Simulation summary

Task: estimate the GFN1-xTB (tight binding) result for ordered InSb0.25As0.75 (P-43m) (+3% biaxial strain parallel to (001), zero out-of-plane strain) (remark: without LO-TO splitting).
Answer: highest phonon wavenumber at q = 0 (without LO–TO splitting) 197 cm⁻¹

Q: What does DFT (LDA) give for Cd3SeTe2 (P3m1) (external pressure of 6 GPa) (remark: without LO-TO splitting)?
A: The highest phonon wavenumber at q = 0 (without LO–TO splitting) is 215 cm⁻¹.